{"compound": "GaAs with Zn impurities at 10^17.2 cm⁻³, grown at 550 °C under conditions corresponding to 0.3 on a scale from anion-poor (0) to anion-rich (1)", "method": "HSE (33% exact exchange) defect energies in mass action", "log10 of the p-type carrier density in 1/cm³": 17.17, "μ − μ_sat [eV]": -0.642}
{"compound": "crystal of WS2 with tantalum doping of 10^20.4 per cm³, thermally annealed at 425 °C following 1100 °C growth at anion share 0.3 under hydrogen at 10^−3.5 bar", "method": "VASP (PBEsol)", "remark": "hydrogen from H2 or its compound with the anion, whichever gives it the lower chemical potential", "log10 of the p-type carrier density in 1/cm³": 20.40, "log₁₀(solubility/cm⁻³)": 20.97, "μ − μ_sat [eV]": -0.439}
{"compound": "aluminum-doped 4H-SiC with a doping concentration of 10^18.4 cm⁻³, grown at 2200 °C and anion share 1", "method": "VASP (PBEsol with hybrid band edges)", "log10 of the p-type carrier density in 1/cm³": 16.15, "acceptor ionization energy EA [eV]": 0.354, "base-10 logarithm of the compensating charge per cubic centimeter": 15.15, "μ − μ_sat [eV]": -1.52}
{"compound": "GaAs with Be impurities at 10^19 cm⁻³, grown at 600 °C under conditions corresponding to 0.5 on a scale from anion-poor (0) to anion-rich (1)", "method": "VASP (PBEsol with hybrid band edges)", "log10 of the p-type carrier density in 1/cm³": 19.00, "log₁₀(solubility/cm⁻³)": 19.55, "μ − μ_sat [eV]": -0.196}